Within transition-state theory on ωB97M-V//r2SCAN+rVV10, the reaction N-H* + HfCp2Cl2 → N-Hf(C5H5)2Cl* + HCl (HfCp2Cl2 = dichlorobis(cyclopentadienyl)hafnium) on a-Si$_3$N$_4$ with an areal density of 4.3 per nm² for NH$_2$ and 4.3 per nm² for NH (1.16 nm² supercell, gas pressure 10 Pa) (remark: not checked against measurements; its edge-sharing tetrahedra may be unusually reactive; one patch of a glass that a learned potential made; the adsorbed by-product has given its proton to another atom; the slab has a lower form) is found to have an Arrhenius desorption energy E$_{des}$ of the gaseous product, T = 250 °C of 1.06 eV and a log10 of the desorption rate constant of the gaseous product in s⁻¹ at 250 °C of 6.3.

Within transition-state theory on optB88-vdW//r2SCAN+rVV10, the reaction [C6H6N]* + WCl5 → Cl* + [C6H6N]WCl4 at a full inhibitor layer of aniline (bound by aniline → C6H6N* + ½ H2; 4.5 per nm²) on clean (100) surface of TiN (1.78 nm² supercell, gas pressure 10 Pa) (remark: not checked against measurements; in the adsorbed product the ligand only bridges to the surface; the separated products may be too high; with estimated vibrations) is found to have an Arrhenius desorption energy E$_{des}$ of the gaseous product, T = 400 °C of 1.23 eV and a log10 of the desorption rate constant of the gaseous product in s⁻¹ at 400 °C of 10.6.

The reaction O-H* + Ru(acac)2(CO)2 → O-Ru(acac)(CO)2* + Hacac (Ru(acac)2(CO)2 = bis(acetylacetonato)dicarbonylruthenium) at a full inhibitor layer of bis(dimethylamino)dimethylsilane (bound by SiMe2(NMe2)2 + H* → SiC4H12N* + C2H7N; 0.7 per nm²) on methylated a-SiO$_2$ representing SiOCH, with surface densities of 2.8 nm⁻² for Si-CH$_3$ and 1.4 nm⁻² for OH (1.45 nm² supercell, gas pressure 10 Pa) was studied in transition-state theory on rev-vdW-DF2//r2SCAN+rVV10 (remark: not checked against measurements; one patch of a glass that a learned potential made; the slab may have a lower form; with estimated vibrations), where its Arrhenius desorption energy E$_{des}$ of the gaseous product, T = 250 °C equals 0.99 eV and its log10 of the desorption rate constant of the gaseous product in s⁻¹ at 250 °C equals 9.3.

The reaction OH* + ethanedithiol → C2H5S2* + H2O (ethanedithiol = 1,2-ethanedithiol) on amorphous Al$_2$O$_3$ with 7.2 OH per 100 Å² of surface (1.11 nm² supercell, gas pressure 10 Pa) was studied in transition-state theory on ωB97M-V//r2SCAN+rVV10 (remark: not checked against measurements; one patch of a glass that a learned potential made; the slab has a lower form), where its Arrhenius desorption energy E$_{des}$ of the gaseous product, T = 250 °C equals 0.45 eV and its log10 of the desorption rate constant of the gaseous product in s⁻¹ at 250 °C equals 12.6.

Within transition-state theory on HSE06-D3(BJ)//r2SCAN+rVV10, the reaction O-H* + Mo(NMe2)4 → O-Mo(NMe2)3* + HNMe2 (Mo(NMe2)4 = tetrakis(dimethylamido)molybdenum) on amorphous TiO2 with 4.1 OH per nm² (1.46 nm² cell, gas at 10 Pa) (remark: not checked against measurements; one patch of a glass that a learned potential made) is found to have an Arrhenius desorption energy E$_{des}$ of the gaseous product, T = 250 °C of 0.77 eV and a log10 of the desorption rate constant of the gaseous product in s⁻¹ at 250 °C of 11.0.

The reaction O-H* + MoO2Cl2 → O-MoO2Cl* + HCl on hydroxylated m-ZrO$_2$($\bar{1}$11) with 4.5 × 10¹⁴ bridging OH/cm² (1.33 nm² supercell, gas pressure 10 Pa) was studied in transition-state theory on ωB97M-V//r2SCAN+rVV10 (remark: not checked against measurements), where its Arrhenius desorption energy E$_{des}$ of the gaseous product, T = 250 °C equals 0.54 eV and its log10 of the desorption rate constant of the gaseous product in s⁻¹ at 250 °C equals 10.2.

The reaction OH* + FC6H4NH2 → C6H5FN* + H2O on amorphous HfO$_2$ with 6.7 OH per 100 Å² of surface (1.19 nm² supercell, gas pressure 10 Pa) was studied in transition-state theory on ωB97M-V//r2SCAN+rVV10 (remark: not checked against measurements; one patch of a glass that a learned potential made), where its Arrhenius desorption energy E$_{des}$ of the gaseous product, T = 250 °C equals 0.83 eV and its log10 of the desorption rate constant of the gaseous product in s⁻¹ at 250 °C equals 8.8.

Within transition-state theory on HSE06-D3(BJ)//r2SCAN+rVV10, the reaction O-H* + RuCp2 → O-Ru(C5H5)* + CpH (RuCp2 = bis(cyclopentadienyl)ruthenium) on amorphous Ta2O5 with 4.7 OH per nm² (1.27 nm² cell, gas at 10 Pa) (remark: not checked against measurements; one patch of a glass that a learned potential made; the slab has a lower form) is found to have an Arrhenius desorption energy E$_{des}$ of the gaseous product, T = 250 °C of 1.19 eV and a log10 of the desorption rate constant of the gaseous product in s⁻¹ at 250 °C of 6.7.

The reaction O-H* + Hf(OtBu)4 → O-Hf(OtBu)3* + tBuOH (Hf(OtBu)4 = tetrakis(tert-butoxo)hafnium) on amorphous MoO$_3$ with 4.1 OH/nm² (model of the native oxide on Mo) (1.46 nm² supercell, gas pressure 10 Pa) was studied in transition-state theory on rev-vdW-DF2//r2SCAN+rVV10 (remark: not checked against measurements; a structure isn't fully relaxed; an upper limit; one patch of a glass that a learned potential made; with estimated vibrations), where its Arrhenius desorption energy E$_{des}$ of the gaseous product, T = 250 °C equals 0.56 eV and its log10 of the desorption rate constant of the gaseous product in s⁻¹ at 250 °C equals 8.1.

The reaction O-H* + RuCpEt(CO)2 → O-Ru(C5H5)(CO)2* + C2H6 (RuCpEt(CO)2 = dicarbonyl(cyclopentadienyl)(ethyl)ruthenium) on W native oxide, modeled as a-WO$_3$ with 4.1 OH/nm² (1.46 nm² supercell, gas pressure 10 Pa) was studied in transition-state theory on HSE06-D3(BJ)//r2SCAN+rVV10 (remark: not checked against measurements; one patch of a glass that a learned potential made), where its Arrhenius desorption energy E$_{des}$ of the gaseous product, T = 250 °C equals 0.24 eV and its log10 of the desorption rate constant of the gaseous product in s⁻¹ at 250 °C equals 11.5.

The reaction OH* + BuPO3H2 → O2P(OH)Bu* + H2O (BuPO3H2 = butylphosphonic acid) on wurtzite-type CoO(0001) surface with a bridging OH coverage of 5.7 nm⁻² (model of the native oxide of Co) (1.40 nm² supercell, gas pressure 10 Pa) was studied in transition-state theory on HSE06-D3(BJ)//r2SCAN+rVV10 (remark: not checked against measurements; an upper limit; with estimated vibrations), where its Arrhenius desorption energy E$_{des}$ of the gaseous product, T = 250 °C equals 1.23 eV and its log10 of the desorption rate constant of the gaseous product in s⁻¹ at 250 °C equals 4.1.

The reaction [C2H5O]* + Hf(NEtMe)4 → NEtMe* + [C2H5O]Hf(NEtMe)3 (Hf(NEtMe)4 = tetrakis(ethylmethylamido)hafnium) at a full inhibitor layer of ethanol (bound by EtOH → C2H5O* + ½ H2; 4.7 per nm²) on clean Cu(111) surface (1.48 nm² supercell, gas pressure 10 Pa) was studied in transition-state theory on optB88-vdW//r2SCAN+rVV10 (remark: not checked against measurements; a surface atom is drawn up, over an unknown barrier; with estimated vibrations), where its Arrhenius desorption energy E$_{des}$ of the gaseous product, T = 250 °C equals 0.94 eV and its log10 of the desorption rate constant of the gaseous product in s⁻¹ at 250 °C equals 10.0.

The reaction [C5H6O2]H* + Ta(NMe2)5 → [C5H6O2]Ta(NMe2)4* + HNMe2 (Ta(NMe2)5 = pentakis(dimethylamido)tantalum) at a full inhibitor layer of acetylacetone (enol) (bound by Hacac → C5H7O2* + ½ H2; 2.5 per nm²) on clean Ru(0001) surface (1.57 nm² supercell, gas pressure 10 Pa) was studied in transition-state theory on optB88-vdW//r2SCAN+rVV10 (remark: not checked against measurements; with estimated vibrations), where its Arrhenius desorption energy E$_{des}$ of the gaseous product, T = 250 °C equals 0.75 eV and its log10 of the desorption rate constant of the gaseous product in s⁻¹ at 250 °C equals 9.9.

Within transition-state theory on rev-vdW-DF2//r2SCAN+rVV10, the reaction O-H* + MoCl5 → O-MoCl4* + HCl on (0001)-oriented 4H-SiC whose topmost Si atoms each carry one OH (0.98 nm² supercell, gas pressure 10 Pa) (remark: not checked against measurements; on the hexagonally stacked one of this polytype's two terraces) is found to have an Arrhenius desorption energy E$_{des}$ of the gaseous product, T = 250 °C of 0.21 eV and a log10 of the desorption rate constant of the gaseous product in s⁻¹ at 250 °C of 12.3.